compound; system; theory; remark; ground-state QTAIM charge of F [e]; F Bader charge (core-hole state, incl. hole charge) [e]
HfO2(-111) (monoclinic, fluorinated, F coverage 18.3 nm⁻²); "surface F atom (bonded to 2 Hf, and to Zr of the adsorbate; 0.8 Å below the adsorbate-free surface's top heavy atom) beside intact adsorbed ZrCl4, coverage 0.76 × 10¹⁴ cm⁻²"; r2SCAN on r2SCAN+rVV10 geometries; "the surface is metastable, as it has a lower form; partly dissociated, with a bond stretched by over 18%"; -0.75; -0.04